First-principles data

Q: What does r²SCAN+rVV10 give for a free-standing (011) film of 8 cation layers cut from polar orthorhombic (Pca21) Hf0.5Zr0.5O2 (polar axis c, Hf and Zr in alternate planes, with 1 H2O taken up on each face per 37 Å² cell) (remark: not checked against measurements; it may have no barrier to the lower form; only metastable)?
A: The effective co-ordination number of cation layer 7, counting inwards from the face with positive bound polarisation charge is 6.3 and the effective co-ordination number of cation layer 8, counting inwards from the face with positive bound polarisation charge is 5.7.

Q: What does r²SCAN+rVV10 give for a free-standing (011) film of 8 cation layers cut from polar orthorhombic (Pca21) HfO2 (polar axis c, with 3 × (O replaced by 2 F) on each face per 37 Å² cell) (remark: not checked against measurements)?
A: The effective co-ordination number of cation layer 7, counting inwards from the face with positive bound polarisation charge is 7.3 and the effective co-ordination number of cation layer 8, counting inwards from the face with positive bound polarisation charge is 5.8.

Q: What does r²SCAN+rVV10 give for an M-phase (P21/c) ZrO2 (110) film with 7 layers of metal ions and vacuum on both sides (nothing adsorbed on either face) (remark: not checked against measurements)?
A: The effective co-ordination number of cation layer 7, counting inwards from the face whose vacuum level is higher is 5.3.